transition state of the gas-phase addition Mo((CH3)3CN)2Cl2 + BH3 → MoH(BH2NC(CH3)3)((CH3)3CN)Cl2, spin multiplicity 1, reaction step 2/2 by ωB97X-D3(BJ) => B–H distance (bond broken in the reaction) 1.97 Å, Mayer bond order of the reaction's scissile B–H bond 0.18, r(Mo–H) for the bond made in the reaction 1.71 Å, MBO(Mo–H) for the bond formed during the reaction 0.75, r(B–N) for the bond made in the reaction 1.43 Å, MBO(B–N) for the bond formed during the reaction 1.09